First-principles data

Compound & Symmetry & System & Functional & Substitution energy [eV] \\
\hline
Sn$_7$Ge$_4$Si$_3$ & Cm & As replacing Ge ($\mathrm{As_{Ge}}$) (next to 3 Ge and 1 Sn), 1 in 12 & r2SCAN meta-GGA & 0.31 \\